Computed values

| formula | symmetry | case | method | remark | net spin moment [μ_B/atom] |
|---|---|---|---|---|---|
| intermetallic LiNbFeSn | F-43m, cubic | (110) facet, film 4.3 angstroms in thickness | DFT-PBEsol | doubtful | 0.49 |
| Sn<sub>2</sub>NiF<sub>6</sub> (tin nickel fluoride) | P-3, trigonal | - | HSE03 | - | 0.22 |
| Ir4YBiO12 | C2/m | - | r²SCAN+rVV10 | - | 0.27 |
| SrLaCo<sub>2</sub>O<sub>5</sub> (strontium lanthanum cobalt oxide) | P4/mmm, tetragonal | - | r²SCAN+rVV10 | - | 0.65 |
| Pb<sub>2</sub>RuBiO<sub>6</sub> (lead ruthenium bismuth oxide) | - | slab model of the (001) surface, thickness: approx. 8 Å, indexing: ordered cell, substitution: Ba for outermost Pb | HISS | - | 0.30 |
| CrGeO4 | I41md | - | DFT (r2SCAN) | - | 0.33 |
| intermetallic RuCo<sub>2</sub>Ni<sub>2</sub>Al<sub>5</sub> | P4mm, tetragonal | (110) facet, film 8.2 angstroms in thickness | HSE12s | - | 0.34 |
| Sc<sub>2</sub>FeRuCo<sub>4</sub>C<sub>2</sub> | I4/mmm, tetragonal | - | DFT-PBEsol | - | 0.19 |